DFT results

| compound | symmetry | case | functional | result |
|---|---|---|---|---|
| C1 Ge2 O6 | #21 | at 5 GPa | PET-OMat-S+D3(BJ) (machine-learned potential) | volume 12.6 Å³ per atom |
| monoclinic GaAlO3 | #12 | +0.8% uniaxial strain along [100] | CHGNet 0.3.0+D3(BJ) (machine-learned potential) | volume 10.2 Å³ per atom |
| Al2 N1 P1 | #160 | +1% uniaxial strain along [1-100] | PBEsol | lowest optical phonon at the zone centre (negative if imaginary) 147.3 cm⁻¹ |
| Sr-Hf-Al compound Sr3Hf3Al16 | #12 | - | PET-OMAD-S (machine-learned potential) | formation energy -0.16 eV per atom |